First-principles data

At the r2SCAN on r2SCAN+rVV10 geometries level, a Si atom (in H7NSi3; bonded to 2 H and N, and to 2 Ni and Al of the surface) of reacted trisilylamine (split into H7NSi3 (on Al and Ni) and 2 × H (on Ni)) on bare NiAl(110) (coverage 1.08 per nm²) (remark: other products may be lower) shows a Bader charge of Si (ground state) of 1.81 e, a Bader charge of Si (with the core hole, counting its charge) of 0.84 e and an adsorbate's gain of Bader electrons with the core hole (which overstates the charge transfer) of 1.20.
According to ωB97X-D3(BJ), gaseous BH2(NH2) (name: aminoborane) has a Hirshfeld charge on the B atom of 0.12 e, a Hirshfeld charge on each lone H on the central B of -0.07 e and a Hirshfeld charge on the amido ligand of 0.01 e.
According to r2SCAN+rVV10, ZrO2:La,Ge (antipolar Pbca, La = 6.25% of cations, Ge = 3.12% of cations, compensating V_O = 1.56% of O sites) (zero external stress, random alloy modelled by one Zr29La2GeO63 SQS) has an effective coordination number of La of 6.7, a mean bond length of La of 2.406 Å, an effective coordination number of Zr of 6.6, a mean bond length of Zr of 2.146 Å, an effective coordination number of Ge of 5.2 and a mean bond length of Ge of 1.905 Å.
At the rev-vdW-DF2 level, a vacancy of W in free-standing monolayer WSSe (Janus 2H) (remark: such values missed their lab check) shows a transition level above valence band (-1/-2) of 1.98 eV, a transition level below conduction band (-1/-2) of -0.24 eV and a transition level relative to the vacuum level (-1/-2) of -3.66 eV.